DFT-r2SCAN run on Sn2CGe (10-10) surface (P63mc), 16.9 Å film finished: vacuum work function = 4.75 eV
PBE+D3 run on Ga2InAsSb2 (I-4m2), (100) surface, 11.0 Å film finished: vacuum work function = 4.29 eV
DFT-r2SCAN run on Ta2ZrC3 (0 1 0) surface (Pmmn), 4.6 Å film finished: vacuum work function = 3.06 eV
DFT-PBE run on Ni5Pd, (100)-cut slab, about 8 Å thick ({110} on the underlying cubic axes), with Co for the outermost Ni finished: vacuum work function = 3.92 eV